Calculated properties

Q: What does HSE06 (partly with r2SCAN force constants) + T-matrix and Boltzmann transport give for substitutional Se in cubic C [Fd-3m] (charge +1, 1 unpaired electron, no free-carrier scattering, 1e20 defects/cm³) (remark: the same calculation in r2SCAN missed its lab check on dopants that give free carriers; leaves out scattering by the defect's spin or reorientation; from a small supercell, whose images affect the defect strongly)?
A: The relative decrease in lattice thermal conductivity κL at 300 K is 85 % and the additional thermal resistivity at 300 K is 2.1 m K/kW.

Q: What does r2SCAN meta-GGA give for interstitial H in CaF2 [Fm-3m] (charge +1, D2h symmetry, local vibrational mode: the 3rd highest of 3, a bend or wag of H across its bonds to F and F)?
A: The wave number within the harmonic approximation is 1011 cm-1 and the harmonic vibrational frequency of the deuterated defect (H → D) is 738 cm-1.

Q: What does r2SCAN on r2SCAN+rVV10 geometries give for a free-standing (111) slab of polar orthorhombic (Pca21) Hf0.5Zr0.5O2 with 5 cation layers (polar axis c, Hf and Zr in alternate planes, with 4 × (O replaced by NH) on each face per 45 Å² cell) (remark: not checked against measurements; sensitive to the arrangement of H)?
A: The vacuum level difference between the polar faces (positive minus negative) is -1.32 eV.

Task: estimate the HISS result for a Ga–In defect pair (Ga_Si–In_Si) in Si-I (net spin 0 μB at charge 0 and 1 μB at charge -1) (remark: such barriers missed their lab check, and real ones can be far lower).
Answer: Marcus activation energy for electron capture by the defect in charge state 0 0.11 eV and ΔEb for h⁺ capture (Marcus), initial charge state -1 0.26 eV

Task: estimate the HSE06 hybrid DFT result for a Cr dopant on a Zr site in baddeleyite (ZrO2) (charge 0, spin 1, about C1 symmetry, nucleus: Zr with 7 O at 2.06 to 2.28 Å, 3.27 Å from the atom with the most spin).
Answer: net spin within the atom's Voronoi cell 0.005 electrons, site-projected net spin of s character (PAW sphere) 0.002 electrons and d-orbital spin population in the atom's PAW sphere 0.003 electrons

Task: estimate the PBEsol on HSE06 geometries result for a Zr dopant on a Ga site in zinc blende GaP [F-43m] (charge -1, spin 1, about Td symmetry, nucleus: Ga with 4 P at 2.35 to 2.36 Å, 7.72 Å from the atom with the most spin, mean of 12 alike) (remark: a mean over unlike nuclei or directions; the isotropic part lacks core polarization).
Answer: Fermi contact term for ⁶⁹Ga 5.28 MHz and anisotropic part (A∥ − a_iso)/2 of the ⁶⁹Ga hyperfine interaction 0.18 MHz

Q: What does DD-r2SCAN give for an Y–Cu defect pair (Y_Hf–Cu_i) in monoclinic HfO2 [P21/c] (in its lowest form at each charge) (remark: not checked against measurements)?
A: The minimum eigenvalue of the elastic dipole tensor P(q = +2), electron chemical potential at the VBM (positive for a defect that expands the host) is 11.6 eV, the intermediate principal component of the defect elastic dipole in charge state +2, Fermi energy at the valence-band maximum, positive for a defect that expands the host is 17.1 eV and the largest principal elastic dipole component, q = +2, Fermi level referenced to and set at the VBM (positive sign for lattice dilation) is 24.5 eV.

Q: What does ωB97M-V/SMD//B3LYP-D4 give for the first intermediate in the aqueous cleavage of the Si-O bond of SiH(SiH3)2-OH (a cluster model of silicon) by water (3 further explicit waters, in pure water, associative path; at this point: adduct)?
A: The Si-O WBO (bond to leaving group) is 0.60, the IAO-derived charge of the silicon center is 0.79 e and the IAO atomic charge on the departing O atom is -0.82 e.

Task: estimate the transition-state theory on r2SCAN+rVV10 result for the reaction Si-N + H2 → Si-H + H-N of one molecule with one Si-N bond in amorphous-phase Si4O5N2 (at one 1.71 Å bond picked as typical, with the attacked Si bonded to 1 O and 3 N, and the leaving N to 3 Si at angles of 113° and 119° to the bond) (remark: not checked against measurements; a learned potential made the glass; may be several orders of magnitude too high; the attacked bond doesn't fully break; no tunnelling or back reaction).
Answer: base-10 logarithm of the unimolecular rate constant in s⁻¹ for reaction of the pre-reactive complex at 25 °C -34.5 and lg r at 25 °C (reaction frequency r per bond in s⁻¹, gas uptake equilibrated at 1 bar) -38.8

Q: What does r2SCAN ΔSCF on r2SCAN+rVV10 geometries give for a C atom (in CH3; bonded to 3 H, and to Al of the surface) of reacted SiMe3(NMe2) (split into C4H12NSi (on Al and N) and CH3 (on Al)) on pristine AlN(10-10) (coverage 1.08 per nm²) (remark: not checked against measurements; other products may be lower)?
A: The C 1s core-level shift in the initial-state approximation, referenced to C bonded to 3 H and Si in gaseous Me3SiNMe2 is -0.20 eV.

Q: What does r2SCAN meta-GGA give for Ti migration by the vacancy mechanism in TiSi2 [Cmcm] (self-diffusion, axes a < c < b) (remark: not checked against measurements; an upper bound; activation energies built on it missed their lab check)?
A: The migration barrier within the (010) plane is 5.55 eV and the upper bound on the migration barrier for three-dimensional diffusion is 6.74 eV.

Q: What does HSE06 hybrid DFT give for zinc on the hafnium site near the interface of a-HfO2 on a-InGaZn4O7 (1.9 Å into the amorphous HfO2 from interface 2, at a site bonded to 8 O) (remark: one site in one model; a charge may be bound only by the small cell)?
A: The net spin polarization N↑ − N↓ in charge state -1 is 1 Bohr magnetons, the closest-neighbor bond length of the Zn atom, to O, charge state -1 is 1.978 Å, the Q(Zn) from IAO analysis, charge state -1 is 1.51 e and the max. Hirshfeld spin per atom (O, q = -1) is 0.60 Bohr magnetons.

Q: What does DD-r2SCAN + one-dimensional multiphonon theory with HSE06 coupling give for a Mg–Si defect pair (Mg_Si–Si_N) in beta-Si3N4 (on the N site with 3 Si neighbours at a mean 1.74 Å, net spin 1 μB at charge -2 and 0 μB at charge -3) (remark: the pair isn't bound at some charges; the repulsion is overstated; depends on where the coupling is taken; such values missed their lab check badly, and real capture can be far faster)?
A: The direct non-radiative multiphonon capture cross-section for electrons at 300 K, defect initially in charge state -2 is 7.4e-21 cm².

Task: estimate the r2SCAN meta-GGA result for an O atom (bonded to 4 In; 3.11 Å from the defect) at an O vacancy holding one H (charge +1; as H on metal; the missing O was bonded to 4 In; nearest metals In at 2.3 Å, In at 2.4 Å, In at 2.5 Å, In at 2.6 Å and In at 3.5 Å) in In2O3 with an amorphous structure (remark: such values missed their lab check; a learned potential made the glass).
Answer: ¹⁷O C_Q 1.48 MHz and asymmetry parameter η of the electric field gradient tensor 0.84

Q: What does LC-ωPBE-D3(BJ)/SMD//B3LYP-D4 give for the aqueous cleavage of the Zn-O bond of Zn(OH)(H2O)2-OIn(OH)2(H2O) (a cluster model of an oxide of In, Ga, Zn or Sn, such as IGZO or ITO) by HCl (3 further explicit waters, etchant at 1 mol/L, its parts already together, a path on which the metal first binds the new group) (remark: this method missed its lab check; the change with temperature is unreliable; the metal has fewer neighbors than in many solids, so may react far more easily than its film; the metal may hold too few waters; ωB97M-V's barriers on metals are below measured ones; forms with a further bridge, which can be much lower, were left out)?
A: The log10 of the reaction rate per bond in 1/s from the Eyring equation at 80 °C with the preassociated etchant complex at 1 M is 6.0.

Q: What does r2SCAN meta-GGA give for an O atom (bonded to 1 In, 1 Ga and 1 Zn; to 1 In, 1 Ga and 2 Zn without the defect; 2.85 Å from the defect) at an O vacancy with one H 3.7 Å away (charge -1; as H on metal; the missing O was bonded to 1 In, 1 Ga and 2 Zn; the metals nearest to the vacant site are Ga at 1.2 Å, Ga at 1.7 Å, Ga at 2.8 Å, Zn at 3.0 Å and In at 3.3 Å) in amorphous InGaZnO4 (cooled at 3 K/ps) (remark: such values missed their lab check; a learned potential made the glass; it may ionize in a larger cell; metals trap two of the electrons, and in HSE06 such forms are almost never as stable as charge +1)?
A: The ¹⁷O C_Q is 3.88 MHz and the asymmetry parameter η of the electric field gradient tensor is 0.66.

Q: What does binary-encounter-Bethe (BEB) theory on Hartree-Fock orbitals with an ωB97M-V threshold give for gaseous Sn(SMe)4 (name: tetrakis(methanethiolato)tin) (remark: this method missed its lab check)?
A: The peak total electron-impact ionisation cross-section is 30.6 Å².

Task: estimate the r2SCAN+rVV10 result for a C atom (bonded to 3 H and C; one of 6 alike) of intact adsorbed SiH2(NHtBu)2 on Ru(0001), with a full layer of H in fcc hollows (coverage 0.63 per nm²) (remark: at best metastable, as a reacted form is lower).
Answer: bond distance R(C–H) 1.09 Å, r(C-C) 1.53 Å and height z (z = 0 at the top heavy atom of the adsorbate-free surface) 5.8 Å

Q: What does CCSD(T) with measured sublimation enthalpies give for the reaction Rh(cod)Cp(g) + 5/18 (CH3)3CNH2(g) → Rh(s) + cod(g) + 35/18 CH3CCH(g) + 5/18 HCN(g) (cod: 1,5-cyclooctadiene)?
A: The heat of reaction at 298 K (ΔH) is 3.44 eV.

Task: estimate the LAK on r2SCAN geometries result for an H atom (of a hydroxyl; nearest O at 0.982 and 1.80 Å; its O has Ga at 1.91 Å (which has 4 O), In at 2.25 Å (5 O), Zn at 2.45 Å (5 O)) at interstitial H (charge +1; as a hydroxyl; nearest metals Ga at 2.5 Å, In at 2.7 Å, In at 2.9 Å, Zn at 3.1 Å and Ga at 3.1 Å) in amorphous In-Ga-Zn oxide (In:Ga:Zn = 2:3:1) (remark: such values missed their lab check, which had only other elements; a learned potential made the glass).
Answer: ²H quadrupole coupling constant C_Q 0.236 MHz and asymmetry parameter η of the electric field gradient tensor 0.07

Task: estimate the r2SCAN meta-GGA result for a Ga atom (bonded to 4 O; 2.93 Å from the defect) at an O vacancy holding one H (charge +1; as H on metal; the missing O was bonded to 2 Ga and 1 Zn; nearest metals Ga at 1.8 Å, Zn at 2.2 Å, Ga at 2.9 Å, Zn at 3.1 Å and Zn at 3.2 Å) in a-In–Ga–Zn–O with cation ratio In:Ga:Zn = 1:1:2 (remark: not checked against measurements; a learned potential made the glass; includes a lasting rearrangement of the glass; without the cell's charged background, about 0.2 eV higher per unit of positive charge; with the core hole its sign may differ).
Answer: ΔEB(Ga 1s, initial state) with respect to the pristine-film Ga average 0.67 eV and initial-state Ga 1s core-level binding energy shift relative to the same atom in the defect-free structure 0.30 eV

Q: What does r2SCAN with a full core hole give for an O atom (neighbours Ga at 1.99 Å (which has 5 O), Ga at 2.02 Å (5 O), Zn at 2.12 Å (4 O), In at 2.25 Å (6 O)) in a-In–Ga–Zn–O with cation ratio In:Ga:Zn = 3:1:2 (defect-free, quenched sample 7, 1 eV broadening, energy scale calibrated to ZnO's measured peak) (remark: such values missed their lab check; a learned potential made the glass)?
A: The E_onset (O K-edge, σ = 0.25 Mb) is 531.99 eV, the spectral centroid Ec of the oxygen K-edge absorption in the range 528 to 548 eV is 538.68 eV, the oxygen K-edge absorption peak energy (1st of 3 peaks) is 534.7 eV, the photon energy of O K-edge absorption peak 2 of 3 is 540.5 eV and the oxygen K-edge NEXAFS peak position (3rd peak out of 3) is 546.2 eV.

Q: What does LAK on r2SCAN geometries give for an O atom (bonded to 1 In and 2 Ga; 3.26 Å from the defect) at interstitial H (charge -1; as a hydroxyl; nearest metals Ga at 2.4 Å, Zn at 2.4 Å, Ga at 2.5 Å, Ga at 2.5 Å and In at 2.8 Å) in a-In–Ga–Zn–O with cation ratio In:Ga:Zn = 1:4:1 (remark: such values missed their lab check; a learned potential made the glass; metals trap two of the electrons, and in HSE06 such forms are almost never as stable as charge +1)?
A: The ¹⁷O C_Q is 3.95 MHz.

Task: estimate the LC-ωPBE-D3(BJ)/SMD//B3LYP-D4 result for the aqueous oxidation of the Si-Si bond of SiF3-SiH2PH2 (a cluster model of phosphorus-doped silicon) by H2O2 (3 further explicit waters, etchant at 1 mol/L, multistep oxidation) (remark: this method missed its lab check).
Answer: reactant-complex free energy at 25 °C, referenced to the free reactants 27.2 kJ mol⁻¹, G_rel of the 1st TS (forming Si–O bond, 25 °C, zero at separated reactants) 39.2 kJ mol⁻¹, free-energy difference at 25 °C (first intermediate, an adduct, minus separated reactants) 33.8 kJ mol⁻¹, Gibbs free energy change from the separated reactants to the second intermediate, an adduct, at 25 °C 34.3 kJ mol⁻¹, relative Gibbs free energy G_rel of TS3 versus separated reactants, Si-O formation, Si-Si and O-O bond breaking and H transfer, 25 °C 74.6 kJ mol⁻¹ and Gibbs energy ΔG of the post-reactive complex relative to the reactants at infinite separation (25 °C) -517.1 kJ mol⁻¹